Simulation summary

ZrHfO4 (Pc), H–Ta complex (H_i–Ta_Hf), net spin 0 μB at charge -2 and 1 μB at charge -3 | r2SCAN (remark: the host also self-traps holes; such values missed their lab check) | emission width at 0 K (hole capture at charge -3) 0.46 eV
H_i in a-In-Hf-Zn-O (In:Hf:Zn = 3:1:2), 145-atom sample no. 5 | r2SCAN (remark: a learned potential made the glass; not checked against measurements) | mean energy over all O sites, relative to the most stable form found (charge +1) 0.82 eV | standard deviation of the energy over all O sites (charge +1) 0.32 eV
arsenic dangling bond with two Ga neighbours and one Al neighbour plus an added F atom, near an Al2O3/GaAs(001) (As-terminated) interface, 1.0 Å into the GaAs from interface 2, the lower As-terminated (001) face of GaAs against Al2O3 | HISS (remark: one site in one model; a lower structure may be missing; the passivant doesn't stay bonded at the defect; includes a wider rearrangement of the stack; the defect moves or rebonds away from this site; the same calculation in HSE06 missed its lab check) | transition level above valence band of GaAs (-1/-2) 1.09 eV
single Mn atom adsorbed on clean orthorhombic NiSi(010) (Pnma axes, b shortest) | r2SCAN+rVV10 (remark: this method missed its lab check on barriers; the thin slab distorts; the surface is metastable, as it has a lower form) | hopping diffusion barrier in the easiest direction 0.816 eV